In₂Se₅ (#12) by r²SCAN+rVV10 -> density 5.44 g/cc, E_compound − E_competing phases 55 meV per atom, cohesion energy 3.11 eV per atom
PbGe₃S₄ (#6) by r²SCAN+rVV10 -> density 5.20 g/cc, E_compound − E_competing phases 55 meV per atom, cohesion energy 3.81 eV per atom
Fe₇GaAl₄ (#164) by r2SCAN -> density 6.27 g/cc, E_compound − E_competing phases 48 meV per atom, cohesion energy 4.33 eV per atom, electronic DOS g(E_F) 0.66 per eV per atom
AlGeTe₃ (#162) by r2SCAN -> density 5.11 g/cc, E_compound − E_competing phases 5 meV per atom, cohesion energy 3.16 eV per atom
Cu₂ZrBr₆ (#12) by r²SCAN+rVV10 -> density 4.67 g/cc, cohesion energy 3.57 eV per atom
CaNi₁₀P₆ (#62) by r2SCAN -> density 6.19 g/cc, E_compound − E_competing phases 5 meV per atom, cohesion energy 4.70 eV per atom, electronic DOS g(E_F) 0.47 per eV per atom
InSb2Se (P-1) by r²SCAN+rVV10 -> density 5.53 g/cc, E_compound − E_competing phases 71 meV per atom, cohesion energy 2.97 eV per atom
pyrite-type AuSb₂ by r2SCAN -> density 9.58 g/cc, E_compound − E_competing phases -48 meV per atom, cohesion energy 2.90 eV per atom, electronic DOS g(E_F) 0.42 per eV per atom; vs experimental value: density = 9.91 g/cm³ (aurostibite, from X-ray cell)
Ba₃V₂O₈ (#166) by r²SCAN+U -> density 5.16 g/cc, E_compound − E_competing phases -140 meV per atom; vs experimental value: density = 5.14 g/cm³
In₃Te₂Se (#139) by r²SCAN+rVV10 -> density 6.68 g/cc, E_compound − E_competing phases 76 meV per atom, cohesion energy 3.04 eV per atom, electronic DOS g(E_F) 0.47 per eV per atom
Cs2O2 (Immm), no spin by r²SCAN+U -> density 4.70 g/cc; vs experimental value: Cs2O2 (Immm): density = 4.74 g/cm³ (powder, X-ray density)
Ge₂Te₃ (#2) by r²SCAN+rVV10 -> density 4.97 g/cc, E_compound − E_competing phases 15 meV per atom, cohesion energy 3.17 eV per atom